DFT results

crystal  symmetry  method  remark  result
ordered FeSe0.5S1.5  Pm, No. 6  DFT-r2SCAN  signs depend on the cell's orientation  ionic Pockels coefficient r21 -0.30 pm/V; ionic Pockels coefficient r11 -0.25 pm/V; ionic Pockels coefficient r31 -0.15 pm/V; ionic Pockels coefficient r13 -0.16 pm/V; ionic Pockels coefficient r62 -0.14 pm/V; ionic Pockels coefficient r23 -0.09 pm/V
Na2S4O6·2H2O  C2, No. 5  DFT-r2SCAN  signs depend on the cell's orientation  ionic Pockels coefficient r43 2.27 pm/V; ionic Pockels coefficient r63 -1.06 pm/V; ionic Pockels coefficient r41 -0.98 pm/V; ionic Pockels coefficient r12 -0.69 pm/V; ionic Pockels coefficient r32 0.36 pm/V; ionic Pockels coefficient r61 0.33 pm/V
Al2BaSb2O7  R32, No. 155  DFT-r2SCAN  signs depend on the cell's orientation  ionic Pockels coefficient r11 0.29 pm/V; ionic Pockels coefficient r41 0.55 pm/V
TiPb15O17  Pmm2, No. 25  r²SCAN and r²SCAN+rVV10  signs depend on the cell's orientation  ionic Pockels coefficient r51 0.82 pm/V; ionic Pockels coefficient r23 0.57 pm/V; ionic Pockels coefficient r13 0.42 pm/V; ionic Pockels coefficient r42 0.27 pm/V; ionic Pockels coefficient r33 0.38 pm/V
Zr2As2O12S  Cc, No. 9  DFT-r2SCAN  signs depend on the cell's orientation  ionic Pockels coefficient r11 0.71 pm/V; ionic Pockels coefficient r31 0.67 pm/V; ionic Pockels coefficient r53 0.65 pm/V; ionic Pockels coefficient r13 -0.80 pm/V; ionic Pockels coefficient r62 0.56 pm/V; ionic Pockels coefficient r42 0.49 pm/V
AlGaTeO6  P42nm, No. 102  DFT-r2SCAN  signs depend on the cell's orientation  ionic Pockels coefficient r33 0.06 pm/V; ionic Pockels coefficient r13 -0.10 pm/V; ionic Pockels coefficient r51 -0.07 pm/V
InNb3(PO4)6  R3  DFT-r2SCAN  signs depend on the cell's orientation  ionic Pockels coefficient r33 1.47 pm/V; ionic Pockels coefficient r11 0.79 pm/V; ionic Pockels coefficient r22 -0.40 pm/V; ionic Pockels coefficient r13 -0.37 pm/V; ionic Pockels coefficient r41 -0.14 pm/V; ionic Pockels coefficient r51 0.18 pm/V
Ag2GeS3  Cmc21, No. 36  DFT-r2SCAN  signs depend on the cell's orientation  ionic Pockels coefficient r51 2.62 pm/V; ionic Pockels coefficient r33 -2.73 pm/V; ionic Pockels coefficient r13 1.58 pm/V; ionic Pockels coefficient r23 1.34 pm/V; ionic Pockels coefficient r42 0.88 pm/V
ordered Mg0.75Cd0.25Te  P-4m2, No. 115  r²SCAN and r²SCAN+rVV10  signs depend on the cell's orientation  ionic Pockels coefficient r51 0.12 pm/V; ionic Pockels coefficient r13 0.08 pm/V
calcium tellurite (CaTeO3)  P21, No. 4  DFT-r2SCAN  signs depend on the cell's orientation  ionic Pockels coefficient r32 -1.67 pm/V; ionic Pockels coefficient r22 -1.14 pm/V; ionic Pockels coefficient r43 -0.91 pm/V; ionic Pockels coefficient r41 0.66 pm/V; ionic Pockels coefficient r61 -0.68 pm/V; ionic Pockels coefficient r52 0.25 pm/V
Li3AlF6  Pna21  DFT-r2SCAN  signs depend on the cell's orientation  ionic Pockels coefficient r23 -0.21 pm/V; ionic Pockels coefficient r42 -0.16 pm/V; ionic Pockels coefficient r33 -0.06 pm/V; ionic Pockels coefficient r13 -0.05 pm/V; ionic Pockels coefficient r51 0.03 pm/V
ZnAl2Se3S  P1  DFT-r2SCAN  signs depend on the cell's orientation  ionic Pockels coefficient r41 0.26 pm/V; ionic Pockels coefficient r52 0.24 pm/V; ionic Pockels coefficient r63 0.11 pm/V; ionic Pockels coefficient r51 -0.08 pm/V; ionic Pockels coefficient r43 0.06 pm/V; ionic Pockels coefficient r42 0.03 pm/V
Al3YN4  Cm, No. 8  DFT-r2SCAN  signs depend on the cell's orientation  ionic Pockels coefficient r23 -0.72 pm/V; ionic Pockels coefficient r42 -0.10 pm/V; ionic Pockels coefficient r53 -0.62 pm/V; ionic Pockels coefficient r33 1.03 pm/V; ionic Pockels coefficient r31 -0.20 pm/V; ionic Pockels coefficient r11 -0.42 pm/V
barium tetrafluoridobromate(III) (BaBr2F8)  I-4, No. 82  DFT-r2SCAN  signs depend on the cell's orientation  ionic Pockels coefficient r51 1.49 pm/V; ionic Pockels coefficient r41 1.38 pm/V; ionic Pockels coefficient r63 1.23 pm/V; ionic Pockels coefficient r13 0.43 pm/V
Y2GeWO8  I-4  DFT-r2SCAN  signs depend on the cell's orientation  ionic Pockels coefficient r41 -2.58 pm/V; ionic Pockels coefficient r63 -2.15 pm/V; ionic Pockels coefficient r13 -1.74 pm/V; ionic Pockels coefficient r51 -0.90 pm/V
GaInS3  P61, No. 169  DFT-r2SCAN  signs depend on the cell's orientation  ionic Pockels coefficient r33 -0.03 pm/V; ionic Pockels coefficient r13 -0.16 pm/V; ionic Pockels coefficient r51 -0.14 pm/V; ionic Pockels coefficient r41 0.06 pm/V